regular Si-Si bond with added 2 F near the interface of SiO2 on relaxed Si0.25Ge0.75(001), 0.7 Å deep in Si0.25Ge0.75, measured from interface 2 by HISS (remark: one site in one model; not checked against measurements) => −ΔE for the capture of 2 free F atoms, with q = 0 before and after capture 9.47 eV, binding energy w.r.t. 2 gas-phase F atoms (positive when bound), Fermi level at the valence band edge of Si0.25Ge0.75 9.47 eV, binding energy w.r.t. 2 gas-phase F atoms (positive when bound), mid-gap Fermi level of Si0.25Ge0.75 9.47 eV, energy to remove 2 F atoms to the free-atom limit, Fermi level at the bottom of the Si0.25Ge0.75 conduction band 9.47 eV
O vacancy complexed with 2 F near the Al2O3/Ga-terminated GaAs(001) heterointerface, 0.1 Å into the amorphous Al2O3 from interface 1, the upper cation-terminated (001) face of GaAs against Al2O3 by HISS (remark: one site in one model; includes a wider rearrangement of the stack; a lower structure may be missing; not checked against measurements) => binding energy w.r.t. 2 gas-phase F atoms (positive when bound), Fermi level at the valence band edge of GaAs 7.15 eV, binding energy w.r.t. 2 gas-phase F atoms (positive when bound), mid-gap Fermi level of GaAs 8.77 eV
V_N–2F complex near the interface of Si3N4 on the polar GaN faces, 1.2 Å from the Ga-face GaN (0001) interface (interface 1) into the amorphous Si3N4 by r2SCAN (remark: one site in one model; not checked against measurements) => −ΔE for the capture of 2 free F atoms, with q = +1 before and after capture 10.51 eV, binding energy w.r.t. 2 gas-phase F atoms (positive when bound), Fermi level at the valence band edge of GaN 10.02 eV, binding energy w.r.t. 2 gas-phase F atoms (positive when bound), mid-gap Fermi level of GaN 10.51 eV, energy to remove 2 F atoms to the free-atom limit, Fermi level at the bottom of the GaN conduction band 10.22 eV